Computed values

At the ωB97X-D3(BJ) level, gaseous GeF3 (name: trifluorogermyl radical) shows a harmonic vibrational frequency of mode 1 of 6 (ascending order) of 211 cm-1, a harmonic vibrational frequency of mode 2 of 6 (ascending order) of 214 cm-1, a harmonic vibrational frequency of mode 3 of 6 (ascending order) of 267 cm-1, a harmonic vibrational frequency of mode 4 of 6 (ascending order) of 703 cm-1, a harmonic vibrational frequency of mode 5 of 6 (ascending order) of 729 cm-1 and a harmonic vibrational frequency of mode 6 of 6 (ascending order) of 729 cm-1.
At the HSE06 hybrid DFT level, an O vacancy near the interface between monoclinic HfO2(001) and amorphous SiO2, HfO2 on top (0.5 Å into the monoclinic HfO2 from interface 2, at a site bonded to 2 Hf + 1 Si) (remark: one site in one model; this method missed its lab check) shows an effective electron correlation energy, U_eff, of the defect in charge state -1 of 0.55 eV.
According to LAK on r²SCAN geometries, an In atom (bonded to 5 O; 3.94 Å from the defect) at interstitial H (charge +1; as a hydroxyl; nearest metals Ga at 2.4 Å, Ga at 2.6 Å, Zn at 2.6 Å, Zn at 2.9 Å and Ga at 3.0 Å) in amorphous InGaZnO4 of low density (5.53 g/cm³) (remark: such values missed their lab check, which had only other elements; a learned potential made the glass) has a C_Q(¹¹⁵In) of 218 MHz.
According to DD-RSH-CAM, a Ru_Si center in ordered Ge0.25Si0.75 in No. 115 (chemically ordered alloy, 1c position with a first shell of 4 Si at a mean radius of 2.36 Å) (remark: a further charge may be stable; this method missed its lab check) has a single stable charge state of the dopant of 0.00 e.
At the DLPNO-CCSD(T)/CBS//B3LYP-D4 plus ωB97M-V/SMD solvation level, HF-assisted hydrolysis of the Si–F bond in Si(OSiH3)3–F (a cluster model of fluorinated SiO2) in aqueous solution (3 additional explicit water molecules, 1 M etchant, associative pathway, not the lowest path found) (remark: this method missed its lab check) shows a Gibbs free energy of activation ΔG‡ at 25 °C for the greatest climb from the reactants or any previously reached minimum of 103.1 kJ mol⁻¹.
At the HSE06 (relaxed in HSE06) level, a molecule of N2 occupying an interstice in an amorphous oxide of In and Zn in the atomic ratio 5:1 (vs. gas-phase N2, Fermi level set to the CB edge, site by a void, relaxed structure for q = 0: N2 molecule, zero metal coordination on each N) (remark: a learned potential made the glass; not checked against measurements; without dispersion; one site in one model) shows an E_f (q = 0) of 1.53 eV.
At the ωB97M-V//r²SCAN+rVV10 level, the reaction H* + H* → H2(g) (recombinative desorption) at two neighbouring top atoms (In-H and Ga-H) on H-passivated GaN(0001) (fractional H surface coverage 0.75, slab supercell with 1.05 nm² surface area per side) (remark: r2SCAN+rVV10 missed its lab check on barriers) shows an Ea of 1.82 eV, a backward barrier from the adsorbed products of 0.30 eV and an overall reaction barrier, maximum energy rise from any state to a subsequent state, including product desorption of 1.82 eV.
According to HSE06 hybrid DFT, a missing O atom near the interface of SiO2 with 4H-SiC(11-20) (layer: amorphous SiO2, distance from interface 1: 0.6 Å, bonded atoms: 2 Si) (remark: one site in one model; this method missed its lab check) has a (+2/+1) charge transition level above the VBM of 4H-SiC of 0.00 eV, a +2/+1 transition level below the CBM of 4H-SiC of 3.13 eV, a +2/+1 trap level above the valence band edge of amorphous SiO2 of 2.39 eV, a trap level (+2/+1) below EC of a-SiO2 of 5.08 eV, a (+1/0) charge transition level above the VBM of 4H-SiC of 0.13 eV and a +1/0 transition level below the CBM of 4H-SiC of 3.00 eV.
At the r²SCAN+rVV10 level, a free-standing Hf0.5Zr0.5O2 slab (parent phase: monoclinic P21/c, orientation: (010), cation layers: 6) (Hf planes alternating with Zr planes, each surface with 2 excess O bound as peroxo species per 27 Å² cell) (remark: not checked against measurements) shows a magnitude of the in-plane cation–anion polar displacement at the film center of 0.052 Å and a magnitude of the cation off-centring relative to the anions, perpendicular to the surface, at the centre of the film of 0.006 Å.
According to CCSD(T)//ωB97X-D3(BJ), the gas-phase dissociative ionization e⁻ + MgH(OEt) → Mg(OEt) + H⁺ + 2 e⁻ (remark: not checked against measurements) has a minimum energy thermochemically required for the reaction at 0 K of 16.57 eV.
According to transition-state theory on optB88-vdW//r²SCAN+rVV10, the reaction Si(OH)(OtBu)3 → Si(OH)(OtBu)2* + OtBu* (Si(OH)(OtBu)3 = tris(tert-butoxy)(hydroxy)silane) on pristine Ru(0001) (lateral cell area 1.01 nm², under 10 Pa of gas) (remark: r2SCAN+rVV10 missed its lab check on sticking probabilities; crowded by its periodic images) has a log10 k_fwd (k_fwd in s⁻¹, adsorbed reactant) at 250 °C of 4.7.
According to HSE06 (partly with r²SCAN force constants) + T-matrix and Boltzmann transport, a Ta_Si center in beta-silicon nitride (charge state +1, free-carrier scattering neglected, defect concentration 1 × 10²⁰ cm⁻³) (remark: the same calculation in r2SCAN missed its lab check on dopants that give free carriers; the defect's scattering is probably a little low; this method makes the pure crystal's conductivity far too high) has an average phonon-defect scattering rate at 2 THz due to force-constant changes only of 0.86 ns⁻¹, an average phonon-defect scattering rate at 3 THz due to force-constant changes only of 11 ns⁻¹, an average phonon-defect scattering rate at 4 THz due to force-constant changes only of 17 ns⁻¹, an average phonon-defect scattering rate at 6 THz due to force-constant changes only of 97 ns⁻¹, an average phonon-defect scattering rate at 8 THz due to force-constant changes only of 95 ns⁻¹ and an average phonon-defect scattering rate at 12 THz due to force-constant changes only of 74 ns⁻¹.
According to transition-state theory on HSE06-D3(BJ)//r²SCAN+rVV10, the reaction Mo(NMe2)4 → Mo(NMe2)3* + NMe2* (with one of the surface's O pulled off it and onto the Mo; Mo(NMe2)4 = tetrakis(dimethylamido)molybdenum) on OH-terminated a-MoO3 (4.1 OH/nm²) as a model for molybdenum native oxide (lateral cell area 1.46 nm², under 10 Pa of gas) (remark: r2SCAN+rVV10 missed its lab check on sticking probabilities; from a constrained structure, not a true saddle; its electronic state is in doubt; one patch of a glass that a learned potential made; with estimated vibrations) has a log10 k_fwd (k_fwd in s⁻¹, adsorbed reactant) at 250 °C of -7.9.
At the HSE06 on r²SCAN geometries level, a Ga atom (neighbours O at 1.82, 1.84, 1.88 and 1.89 Å; nearest metal Zn at 3.06 Å; 4.66 Å from the defect) at an O vacancy (charge +1; the missing O was bonded to 2 Ga and 2 Zn; nearest metals Ga at 1.8 Å, Ga at 2.0 Å, Zn at 2.5 Å, Zn at 2.5 Å and Zn at 2.8 Å) in amorphous Ga-Zn oxide (Ga:Zn = 2:1) (remark: not checked against measurements; a learned potential made the glass; this method's Ga and In couplings were 30 to 70% too small in two measured radicals; the isotropic part lacks core polarization; this form is never the stable one in HSE06) shows an A_iso(⁶⁹Ga) of 27.3 MHz, a ⁶⁹Ga principal HFCC (smallest in magnitude) of 26.5 MHz, a gallium-69 principal hyperfine parameter A of intermediate magnitude of 26.6 MHz and a ⁶⁹Ga HFC tensor principal value of greatest magnitude of 28.9 MHz.
At the HSE06 hybrid DFT level, a Ga_Mg center in B1 magnesium oxide (charge-state-specific ground-state geometry) (remark: not checked against measurements) shows a relaxation volume ΔV_rel of the -1 charge state, Fermi energy at the valence band edge of 14.7 Å^3, a relaxation volume (charge state -1, electron reservoir at the CBM) of 4.4 Å^3, a dΔE_f/dε for (001) in-plane biaxial strain (positive in tension), q = -1, εF = 0 at the VBM of -209 meV/% and a strain coefficient of the formation energy for uniaxial stress along [110], tension positive, charge state q = -1, EF = VBM of -100 meV/%.
According to r²SCAN+rVV10, H2O/h-BN (freestanding monolayer) (molecular adsorption, coverage 0.74 nm⁻²) has a shortest O-H···N hydrogen bond length, from adsorbate H to acceptor N of 2.27 Å and a largest change in oxygen-hydrogen bond length on adsorption of 0.004 Å.
According to transition-state theory on PBEsol with r²SCAN+rVV10's prefactor, a single Cu adatom on a 1-ML pseudomorphic Pt overlayer on Ir(111) (remark: not checked against measurements; the added element's arrangement is assumed) has a single-path hopping rate in the most favourable direction at 25 °C of 3.3e+09 s⁻¹, a single-path hopping rate in the most favourable direction at 100 °C of 1.2e+10 s⁻¹ and a single-path hopping rate in the most favourable direction at 250 °C of 5.6e+10 s⁻¹.
At the ωB97M-V//ωB97X-D3(BJ) level, the gas-phase dissociative ionization e⁻ + IrCp(C2H4)(CO) → IrCp(CO) + C2H4⁺ + 2 e⁻ (remark: not checked against measurements; a ground state's spin is unsure) shows a minimum energy thermochemically required for the reaction at 0 K of 12.82 eV.
According to r2SCAN meta-GGA, the [1-100] symmetric tilt grain boundary with boundary plane (11-22) in hcp Zr (remark: this method missed its lab check; a lower structure may exist) has a GBE of 0.196 J/m^2 and an area-normalised excess volume of 0.06 Å.
At the rev-vdW-DF2//r²SCAN+rVV10 level, AlCl3 on α-cristobalite SiO2(101) with 4.9 OCH3/nm² (molecular adsorption, coverage 0.61 nm⁻²) (remark: not checked against measurements; at best metastable, as a reacted form is lower in r2SCAN+rVV10) shows an adsorption energy using one-half the total energy of free Al2Cl6 as the zero of -0.75 eV.
At the r²SCAN+rVV10 level, the reaction SiH2Cl* → SiHCl* + H* (decomposition of an adsorbed fragment; the group's H moves to a surface Ge atom that is bonded to its site, and its Si atom bonds to a surface Ge atom that is bonded to its site) at neighbouring atoms of two dimers in one row (Ge-SiH2Cl and Ge-Cl) on otherwise clean Ge(001)-2×1 (2.56 nm² cell) (remark: a state with two lone dangling bonds may have a lower, spin-polarized form) shows a ΔZPE of reaction of -0.02 eV.
At the HSE06 on r²SCAN geometries level, an O atom (bonded to 2 Ga; 3.77 Å from the defect) at an O vacancy holding one H (charge +1; as H on metal; the missing O was bonded to 2 Ga and 1 Zn; nearest metals Ga at 1.8 Å, Zn at 2.3 Å, Ga at 2.3 Å, Zn at 3.1 Å and Ga at 3.1 Å) in amorphous mixed oxide of indium, gallium and zinc in the atomic proportions 1:3:6 (remark: such values missed their lab check; a learned potential made the glass; the sign means little, as η is near 1) shows a NQCC C_Q for ¹⁷O of -5.44 MHz.
At the PBEsol on rescaled r²SCAN geometries level, a freestanding 3.02-nm-thick (0001)-oriented thin film of molybdenum phosphide (MoP) in No. 187 (atomic layers: 19, termination: Mo on both faces) shows a density of states at the Fermi level of 0.546 states/(eV atom).
At the r2SCAN meta-GGA level, Si in Fd-3m (in shear on (001) along [100], other stresses relaxed) shows a strain normal to the shear plane at 1.4% shear strain of 0.0 %, a strain normal to the shear plane at 3.5% shear strain of 0.1 %, a strain normal to the shear plane at 7% shear strain of 0.3 %, a strain normal to the shear plane at 10.5% shear strain of 0.7 %, a strain normal to the shear plane at 14% shear strain of 1.1 % and a strain normal to the shear plane at 17.5% shear strain of 1.4 %.
At the LAK on r²SCAN geometries level, the O atom (of those within 4 Å) whose 1s level changes most at an O vacancy (charge +2) in amorphous mixed oxide of indium, gallium and zinc in the atomic proportions 1:1:2 (remark: such values missed their lab check; a learned potential made the glass; some sites aren't minima in HSE06; most sites include a lasting rearrangement of the glass) shows a ¹⁷O NMR quadrupolar coupling magnitude abs(C_Q), averaged over 19 sites of 3.07 MHz, a minimum magnitude of the ¹⁷O quadrupolar coupling constant C_Q over 19 sites of 1.43 MHz, a highest absolute value of C_Q(¹⁷O) across 19 sites of 6.03 MHz, a 1σ width of the distribution of oxygen-17 quadrupolar coupling (C_Q) magnitudes over 19 sites of 1.22 MHz, a mean absolute nuclear quadrupole coupling constant C_Q of oxygen-17 across the 3 sites bonded to 1 gallium and 3 zinc neighbours of 2.37 MHz and a size of the quadrupole coupling C_Q of ¹⁷O (mean over the 5 sites where it's bonded to 1 In, 1 Ga and 2 Zn) of 2.70 MHz.
According to PBEsol ΔSCF on HSE06 geometries, a Si atom (bonded to 4 N at 1.70 to 1.80 Å; 1.8 Å from the defect's centre; 2.6 Å into the amorphous Si3N4 from the interface at the metal face (0001) of Al0.25Ga0.75N) at an N dangling bond (backed by two Si) (charge -1; 3.2 Å into the amorphous Si3N4 from the interface at the metal face (0001) of Al0.25Ga0.75N) in a stack of Al0.25Ga0.75N capped with Si3N4 on its polar surfaces (remark: atoms' shifts narrowly missed their lab check; one small model of the interface; the defect has rebonded away from its first site; the frozen core made Si's shifts 12% too large in test molecules) has a ΔBE(Si 2p) vs. the interior mean of defect-free amorphous Si3N4 of -0.65 eV, a Si 2p ΔBE (initial-state part, ref. mean BE inside a-Si3N4 without the defect) of -0.65 eV and a screening contribution to the Si 2p binding-energy shift with respect to the average inside the a-Si3N4 without the defect of 0.00 eV.
According to r²SCAN+rVV10, a Si3≡Si• dangling bond near the Al2O3/Si(001) interface (0.9 Å into the Si from interface 1, the upper (001) face of Si against Al2O3, total charge 0, reaction: Si-H + HF → Si-F + H2) (remark: one path at one site in one model; the bonds that change differ from those named; not checked against measurements) has a forward activation energy of 1.79 eV, a reverse barrier of 1.82 eV and an energy of the final state relative to the initial state of -0.03 eV.
According to r2SCAN meta-GGA, an O vacancy with 2 N in place of 2 O beside it near the interface of amorphous Al2O3 on bixbyite In2O3(001) (in bixbyite In2O3, 0.0 Å from interface 1) (remark: one site in one model; includes a wider rearrangement of the stack; not checked against measurements) has a passivation reaction energy (negative if exothermic) exchanging atoms with N2 molecules and O2 molecules (Fermi level at mid-gap of bixbyite In2O3) of 3.45 eV.
According to r²SCAN+rVV10, the Mo(111)/w-AlN(0001)/Mo(111) capacitor in short circuit (8 cation planes thick, bcc Mo strained to fit the film, abrupt single-domain model, planes counted from the interface that the polarization points away from) (remark: not checked against measurements; an electrode reconstructed) has a Fermi-level density of states of cation layer 1 of 0.0047 per eV per cation, a Fermi-level density of states of cation layer 2 of 0.00048 per eV per cation, a Fermi-level density of states of cation layer 3 of 5e-05 per eV per cation, a Fermi-level density of states of cation layer 4 of 1.1e-05 per eV per cation, a Fermi-level density of states of cation layer 5 of 5.9e-05 per eV per cation and a Fermi-level density of states of cation layer 6 of 0.00046 per eV per cation.
At the harmonic transition-state theory on r²SCAN+rVV10//rev-vdW-DF2 level, the MoF6* + SiI3* → MoF5* + SiFI3* step on the (112) surface of tetragonal MoSi2 with Si termination (remark: the same calculation in rev-vdW-DF2 missed its lab check on barriers; only an estimate, as no saddle converged; further bonds break past the saddle) shows a log₁₀(k1/s⁻¹), forward step, per site with θ = 1 for each adsorbed reactant, T = 200 °C of -3.4, a log₁₀(k1/s⁻¹), forward step, per site with θ = 1 for each adsorbed reactant, T = 300 °C of -0.6 and a log₁₀(k1/s⁻¹), forward step, per site with θ = 1 for each adsorbed reactant, T = 400 °C of 1.3.
According to CCSD(T)//ωB97X-D3(BJ), the metathesis reaction NbCl5 + Al(C2H5)3 → Nb(C2H5)Cl4 + Al(C2H5)2Cl in the gas phase (remark: not checked against measurements) has a ΔH of reaction at 298 K of -75.9 kJ mol⁻¹.
At the scalar-relativistic r²SCAN level, the rubidium–technetium neutral-atom pair in isolation (lowest potential curve found, separated-atom asymptote set to zero) (remark: not checked against measurements; r2SCAN's free Tc atom has a configuration that isn't the lowest in CCSD(T)) shows a two-body interaction energy at 1 Å separation of 195.2 eV, a two-body interaction energy at 1.1 Å separation of 124.6 eV, a two-body interaction energy at 1.2 Å separation of 80.45 eV, a two-body interaction energy at 1.3 Å separation of 52.72 eV, a two-body interaction energy at 1.4 Å separation of 34.80 eV and a two-body interaction energy at 1.5 Å separation of 22.81 eV.